Computed values

Crystal & Case & Method & Remark & Transition level above valence band of amorphous HfO2 (+2/0) [eV] & Transition level below conduction band of amorphous HfO2 (+2/0) [eV] & Transition level above valence band of amorphous SiO2 (+2/0) [eV] & Transition level below conduction band of amorphous SiO2 (+2/0) [eV] \\
\hline
substitutional C on an Hf site near the amorphous HfO2/amorphous SiO2 interface & layer: amorphous SiO2, distance from interface 2: 0.1 Å, bonded atoms: 7 O & HSE & one site in one model; includes a wider rearrangement of the stack; involves a charge at which the stack's own anions bond to each other; not converged with the cell's size; its depth differs with its charge; this method missed its lab check & 1.10 & 4.45 & 1.57 & 5.90 \\